Computed values

[DFT-HSE06] cubic BaTiO3 [Pm-3m], (110) surface, ending in half a plane of O over BaTiO, from the bulk band edges: electron affinity = 3.69 eV; vs expt.: BaTiO3 (P4mm): electron affinity 3.82 eV
[r2SCAN+rVV10] hexagonal Na3Bi [P6_3/mmc], (10-11)-oriented surface, terminated by Na over 2 Na, from the bulk band edges: electron affinity = 2.63 eV
[DFT-r2SCAN] orthorhombic TlNO3, (011)-oriented surface, terminated by O over N and O, from the bulk band edges: electron affinity = 3.37 eV
[DFT-r2SCAN] monoclinic Ca2GaRuO6 [P2_1/c], (001)-oriented surface, terminated by Ca2O2 over 2 O, from the bulk band edges: electron affinity = 2.76 eV
[r2SCAN+U] orthorhombic YMn2O5 [Pbam], (100)-oriented surface, terminated by 2 O over Y, from the bulk band edges: electron affinity = 3.86 eV
[DFT-r2SCAN] tetragonal MgZrNi2Bi2 [I-42d], (101)-oriented surface, terminated by Ni over MgBi, from the bulk band edges: electron affinity = 3.62 eV
[DFT-r2SCAN] Sr2Al6O11 [Pnnm], (001) surface, ending in 2 O (out of AlO4) over Al2O2, from the bulk band edges: electron affinity = 1.97 eV
[DFT-HSE06] ilmenite-type MnSnO3, (0001)-oriented surface, terminated by Mn over 3 O, from the bulk band edges: electron affinity = 3.07 eV
[DFT-HSE06] Sr2Ga2S5 [Pbca], (100) surface, ending in half a plane of Sr2S2 over S, from the bulk band edges: electron affinity = 1.97 eV
[DFT-r2SCAN] Na4UO5 [I4/m], (110) surface, ending in Na over O, from the bulk band edges: electron affinity = 2.14 eV
[DFT-r2SCAN] half-Heusler TmNiBi, (100)-oriented surface, terminated by Ni over TmBi, from the bulk band edges (remark: 4f levels left out): electron affinity = 3.40 eV
[DFT-HSE06] tetragonal Sr3Zr2O7 [I4/mmm], (110)-oriented surface, terminated by half a layer of O over Sr3Zr2O3, from the bulk band edges: electron affinity = 1.79 eV
[DFT-r2SCAN] AgZrO(AsO4) [C2/c], (110) surface, ending in Ag (out of AgAs) over O, As (out of AgAs) and O, from the bulk band edges: electron affinity = 3.84 eV
[DFT-HSE06] tetragonal ordered Cd0.5Zn0.5Te [P-4m2], (112)-oriented surface, terminated by Te over CdZn, from the bulk band edges: electron affinity = 3.81 eV
[DFT-HSE06] orthorhombic SrV3O7 [Pnma], (100)-oriented surface, terminated by Sr over 2 O, O and 2 V, from the bulk band edges: electron affinity = 0.38 eV
[DFT-HSE06] SrIn2Se4 [Fddd], (010) surface, ending in half a plane of Sr over Se, from the bulk band edges: electron affinity = 2.41 eV
[DFT-r2SCAN] stannite-type Cu2CoSnSe4, (110)-oriented surface, terminated by Se over 2 Cu, from the bulk band edges: electron affinity = 5.10 eV
[r2SCAN+rVV10] Bi4In2S9 [P-3c1], (0001) surface, ending in Bi over 3 S and Bi, from the bulk band edges: electron affinity = 3.79 eV
[r2SCAN+rVV10] tetragonal ZnMnAl4Se8 [P-4], (100)-oriented surface, terminated by Se over Se (out of 3 Se) and ZnAl2, from the bulk band edges: electron affinity = 4.33 eV
[DFT-r2SCAN] orthorhombic Sc2GeS4 [Pnma], (001)-oriented surface, terminated by Ge over S and S, from the bulk band edges: electron affinity = 3.93 eV
[DFT-HSE06] trigonal Tl4V2O7 [P-3m1], (10-11)-oriented surface, terminated by 2 O over Tl, from the bulk band edges: electron affinity = 2.74 eV
[DFT-HSE06] double perovskite Nd2CoMnO6, (010)-oriented surface, terminated by O over O and Nd, from the bulk band edges (remark: 4f levels left out): electron affinity = 3.90 eV
[DFT-HSE06] rhombohedral SrNi2(AsO4)2 [R-3], (0001)-oriented surface, terminated by half a layer of Sr over O, from the bulk band edges: electron affinity = 1.73 eV
[DFT-r2SCAN] pyrochlore Y2Ti2O7 [Fd-3m], (110)-oriented surface, terminated by half a layer of YTi over 2 O, from the bulk band edges: electron affinity = 3.02 eV
[DFT-HSE06] monoclinic ZnGa2VO6 [C2/c], (110)-oriented surface, terminated by O over O and V, from the bulk band edges: electron affinity = 4.45 eV
[DFT-r2SCAN] SrZr(BO3)2 [R-3], (0001) surface, ending in half a plane of Sr over BO3, from the bulk band edges: electron affinity = -0.27 eV
[r2SCAN+rVV10] triclinic C5H9CdClN2S3 [P-1], (-111)-oriented surface, terminated by 3 H over H, from the bulk band edges: electron affinity = 2.03 eV
[DFT-HSE06] tetragonal Mg2TiO4, (100)-oriented surface, terminated by 2 O over 2 Ti, from the bulk band edges: electron affinity = 2.84 eV
[DFT-HSE06] orthorhombic LaSiAs3 [Pna2_1], (100)-oriented surface, terminated by 2 As over Si, from the bulk band edges: electron affinity = 4.29 eV
[DFT-HSE06] Ba(N3)Cl [P21/m], (010) surface, ending in Ba(N3)Cl over Ba(N3)Cl, from the bulk band edges: electron affinity = 1.27 eV
[DFT-r2SCAN] low-temperature monoclinic BaBiO3 [P2_1/c], (10-1)-oriented surface, terminated by half a layer of O over O, from the bulk band edges: electron affinity = 4.26 eV
[DFT-HSE06] tetragonal CuMg2InS4 [I-42m], (001)-oriented surface, terminated by half a layer of CuIn over 2 S, from the bulk band edges: electron affinity = 3.04 eV